CuZnS4 (#14) by PBEsol => DOS near EF (about ±0.4 eV) 0.342 states/eV per atom
Na3LiI4(10-10) surface (#166), 6.5 Å thin film by WC => ionization energy 4.22 eV
LiInTe2 (P3m1), neutral Te vacancy (next to 1 In and 3 Li), 36-atom cell by PBE0 => calculated largest Eg near the Fermi energy 1.833 eV, calculated highest occupied to lowest unoccupied eigenvalue gap 1.833 eV [experiment: undoped LiInTe2 (chalcopyrite, I-42d): band gap 1.46 eV]
Zr2Ag, (001)-cut slab, approximately 12 Å thick, with Hf on the outermost Zr sites by PBEsol => mean distance to the closest neighbouring atom 2.944 angstrom, geometric thickness (center to center of the outermost atoms) 9.610 angstrom, shortest interatomic distance between a substituted site and the remainder of the film 2.922 angstrom
Ni4GeSi3 (#25) by LAK (remark: doubtful: it includes the strain energy of another functional's geometry) => ΔEf -0.21 eV per atom
PdGe, (001)-cut slab, approximately 10 Å thick, with Al on the outermost Ge sites by r2SCAN+rVV10 => calculated bandgap energy 0.00 eV
GaAlO3 (#1), Al_Ga× (6-fold site), 30-site supercell, all Δμ = 0 relative to the elemental phases by SevenNet-0 (machine-learned potential) => energy of formation -2.95 eV
anti-CdI2-type Ti2O(10-10) surface, 12.9 Å thin film by LDA (remark: doubtful: it includes the strain energy of another functional's geometry) => surface energy 2.99 J/m^2
TaWSi2C4 (#156), N_C (next to 3 Si and 1 Ta), 1/16 substitution by PBE => substitution energy E_sub -1.32 eV
WMo3Te8 (#6) by PBE+D3(BJ) => DOS near EF (about ±0.4 eV) 0.348 states/eV per atom
Mn2CoNiP2(010) surface (#11), 6.8 Å thin film by r2SCAN (remark: doubtful: it includes the strain energy of another functional's geometry) => surface energy 1.85 J/m^2
Ir2P (Fm-3m) by LDA (remark: doubtful: it includes the strain energy of another functional's geometry) => ΔEf -0.42 eV per atom
Sc4In3AlN8 (#8) by WC (remark: doubtful) => electron effective mass 0.44 m_e
LaGdO2S (#156), F_O (next to 3 Gd and 1 La), 16.7% F substitution by PBE => cell parameter a 4.004 angstrom, lattice parameter c 6.803 angstrom, mean dopant–neighbour distance over the 4 closest atoms 2.512 angstrom, relative variation of the volume per atom 1.437 %
epsilon-Fe(0001) surface, 3.8 Å thin film by LDA (remark: doubtful) => surface energy 3.38 J/m^2 [experiment: Fe (Im-3m): mean surface energy 2 J/m²]
W2Mo2S5Se3 (#8), atomically thin sheet, 2-layer-thick film by PET-MAD-S 1.6+D3(BJ) (machine-learned potential) => cleavage energy 0.51 J/m^2
S(001) surface (#65), 12.9 Å thin film by LDA => surface energy 0.43 J/m^2
PtSeS (P21/c) by PBEsol => crystal density 7.858 g/cm^3, mean distance to the closest neighbouring atom 2.291 angstrom, cell parameter a 5.640 angstrom, length of lattice vector b 8.293 angstrom, lattice parameter c 5.532 angstrom, cell angle beta (conventional cell) 90.88 deg
EuZn2As2 (#164) by PBEsol (remark: doubtful) => DOS near EF (about ±0.4 eV) 0.544 states/eV per atom, spin polarization P close to the Fermi level 75.53 %
half-Heusler LuNiSb, Va_Ni×, 24-site supercell, all Δμ = 0 relative to the elemental phases by AM05 => energy of formation 0.78 eV
K4CdP2 (R-3m), neutral K vacancy (9-fold site), 28-atom cell by PBE0 => calculated highest occupied to lowest unoccupied eigenvalue gap 1.396 eV, net μ_spin per cell 1 Bohr magnetons, largest local magnetic moment (spin contribution) 0.119 Bohr magnetons
W2Mo2Se3Te5 (#6) by PBE+D3(BJ) => DOS near EF (about ±0.4 eV) 0.302 states/eV per atom
Mg2CeLa (#225) by WC => DOS near EF (about ±0.2 eV) 2.431 states/eV per atom, mean carrier speed at the Fermi energy 1.212 10⁵ m/s, spin polarization P close to the Fermi level 55.81 %, largest local magnetic moment (spin contribution) 0.821 Bohr magnetons
NiO(001) surface (#225), 4.2 Å thin film by PBE (remark: not the ground state) => spin polarization P close to the Fermi level -21.05 %, largest local magnetic moment (spin contribution) 1.406 Bohr magnetons